[PBE] orthorhombic WNb2 (space group Fmmm): near-Fermi-level density of states (DOS, window half-width ≈ 0.2 eV) = 0.843 states/eV per atom, average Fermi velocity = 6.003 10⁵ m/s
[LAK] monoclinic BaLaBiI8 (space group C2): calculated electronic band gap = 1.59 eV
[LDA] rhombohedral AlVGe2 (space group R3m): volume per atom = 17.4 Å³/atom
[PBE] hexagonal AuGaO2 (space group P6_3/mmc) (remark: doubtful): near-Fermi-level density of states (DOS, window half-width ≈ 0.2 eV) = 0.051 states/eV per atom
[SevenNet-l3i5 (machine-learned potential)] monoclinic YSc6GaN8 (space group Pm): incompressibility = 187 GPa
[PBE] triclinic ordered Ga0.5Al0.5BN2 (space group P1), P1 order with 58% unlike pairs: electron effective mass = 0.56 mₑ
[PBE] Zn2SSe (space group P-4m2), +1.2% uniaxial strain along [001]: calculated electronic band gap = 1.44 eV
[LDA] θ-Al2Cu (space group I4/mcm), at 9 GPa: near-Fermi-level density of states (DOS, window half-width ≈ 0.2 eV) = 0.320 states/eV per atom